At the r²SCAN level, Be15B2C7 [R3m] shows a theoretical density of 2.47 g cm⁻³, an E_compound − E_competing phases of 77 meV atom⁻¹ and a cohesive energy (E_coh) of 5.30 eV/atom.

According to r²SCAN, Ag2FeO3 [C2, #5] has a theoretical density of 6.93 g cm⁻³, an E_compound − E_competing phases of 42 meV atom⁻¹ and a cohesive energy (E_coh) of 3.91 eV/atom.

At the PBE level, Cs2CdI4 [P2_1/m, #11] shows a theoretical density of 3.87 g cm⁻³, an E_compound − E_competing phases of -14 meV atom⁻¹ and a cohesive energy (E_coh) of 2.26 eV/atom.

According to r²SCAN, YAsS [P4/nmm, #129] has a theoretical density of 5.25 g cm⁻³, an E_compound − E_competing phases of 18 meV atom⁻¹, a cohesive energy (E_coh) of 5.10 eV/atom and a Fermi-level density of states of 0.07 per eV per atom.

In experiments on BiAlO3 (perovskite, R3c), the density is 8.201 g/cm³ (from unit-cell volume). According to r²SCAN, BiAlO3 [R3m, #160] has a theoretical density of 8.40 g cm⁻³ and a cohesive energy (E_coh) of 5.14 eV/atom.

According to r²SCAN, ScAuSn [P6_3mc, #186] has a theoretical density of 9.30 g cm⁻³, an E_compound − E_competing phases of 95 meV atom⁻¹, a cohesive energy (E_coh) of 4.33 eV/atom and a Fermi-level density of states of 0.15 per eV per atom.

According to r²SCAN, RaFe4S7 [P1, #1] has a theoretical density of 4.12 g cm⁻³ and a cohesive energy (E_coh) of 4.26 eV/atom.

According to r2SCAN+rVV10, BiInSe3 [R3m] has a theoretical density of 6.85 g cm⁻³, an E_compound − E_competing phases of 4 meV atom⁻¹ and a cohesive energy (E_coh) of 3.21 eV/atom.